Simulation summary

triclinic La₂Te₅O₁₃ (P1̄, #2) was studied in r2SCAN+rVV10, where its in-plane effective electron mass m*e,∥ equals 2.3 m₀, its electron DOS effective mass equals 2.9 m₀, its CB effective density of states at 300 K equals 1.3e+20 cm^-3, its energy of the next conduction band above the lowest one equals 0.14 eV, its effective hole mass equals 3.5 m₀ and its hole mass mh along the layers equals 3.4 m₀.